Simulation summary

## triclinic Cd5STe3Se (No. 1)
PET-OMAD-S (machine-learned potential) results
E_form: -0.45 eV per atom

## rhombohedral Hg2Ga2O5 (No. 160)
GGA-PBEsol results
E_form: -1.05 eV per atom

## Zr2TiS2Se4 (P3m1)
r2SCAN+D3(BJ) results
E_form: -1.56 eV per atom

## InGaAl2N4 (Pmm2)
PET-MAD-S 1.6 (machine-learned potential) results
E_form: -0.97 eV per atom

## Li2Au2TiS4 (I-42m)
PET-OMAD-S+D3(BJ) (machine-learned potential) results
E_form: -0.90 eV per atom

## cubic Ti6PdSn (No. 200)
mBEEF results
E_form: -0.38 eV per atom

## MgYScPd2 (I-4m2)
r²SCAN results
E_form: -0.66 eV per atom

## monoclinic MgZnCd2S3Se (No. 8)
r²SCAN results
E_form: -1.04 eV per atom

## CdZnGeO4 (Pmc21)
r²SCAN results
E_form: -1.48 eV per atom

## monoclinic Sc2Se2O6ClF (No. 6)
SevenNet-l3i5+D3(BJ) (machine-learned potential) results
E_form: -2.09 eV per atom

## tetragonal La2Co2PbSi (No. 99)
r²SCAN results
E_form: -0.44 eV per atom

## tetragonal LaYAl2 (No. 123)
GGA-PBEsol results
E_form: -0.39 eV per atom

## NbFe4Au (F-43m)
r²SCAN results
E_form: -0.03 eV per atom

## Ga2B2As3Sb (R3m)
GGA-PBEsol results
E_form: 0.05 eV per atom

## tetragonal Ta2NbC2Si (No. 107)
MS0 results
E_form: -0.19 eV per atom

## monoclinic Ag4Ge2S4TeSe (No. 8)
optB86b-vdW results
remark: doubtful: it includes the strain energy of another functional's geometry
E_form: -0.20 eV per atom

## tetragonal YScAg2 (No. 123)
r²SCAN results
E_form: -0.30 eV per atom

## TiFeCuIn (F-43m)
GGA-PBEsol results
remark: not the ground state
E_form: -0.07 eV per atom

## trigonal CsCdBiBr6 (No. 149)
r2SCAN+D3(BJ) results
E_form: -1.37 eV per atom

## rhombohedral InGa3Al4As8 (No. 160)
DFT-LDA results
remark: doubtful: it includes the strain energy of another functional's geometry
E_form: -0.38 eV per atom

## trigonal CsCu3SSe (No. 156)
r2SCAN+SOC results
E_form: -0.58 eV per atom

## trigonal Sn2NiF6 (No. 147)
RPA@r2SCAN results
remark: doubtful: it includes the strain energy of another functional's geometry
E_form: -2.13 eV per atom

## BaNa2La (P4/mmm)
BLYP results
E_form: 0.15 eV per atom

## orthorhombic Mo2Ru3Ir2Rh (No. 38)
optPBE-vdW results
E_form: -0.24 eV per atom

## hexagonal CoNiP (P-62m)
GGA-PBEsol results
E_form: -0.59 eV per atom

## In5As3Sb2 (Imm2)
GGA-PBEsol results
E_form: -0.13 eV per atom

## cubic Ti6Al2N (No. 225)
r2SCAN+D3(BJ) results
E_form: -0.72 eV per atom

## trigonal SrV2PdO8 (No. 147)
r2SCAN+D3(BJ) results
E_form: -2.18 eV per atom

## orthorhombic Ni2Ge (dinickel germanide) (No. 59)
HSE results
remark: doubtful: it includes the strain energy of another functional's geometry
E_form: -0.30 eV per atom
observed: Ni2Ge (Pnma): formation enthalpy = -26.3 kcal/mol (298 K)

## tetragonal Pb2LaNbO6 (No. 87)
HSE results
E_form: -2.20 eV per atom

## hexagonal La2Ni2GaAs (No. 187)
SevenNet-l3i5 (machine-learned potential) results
E_form: -0.82 eV per atom

## orthorhombic LaCN2F (No. 63)
r²SCAN results
E_form: -1.96 eV per atom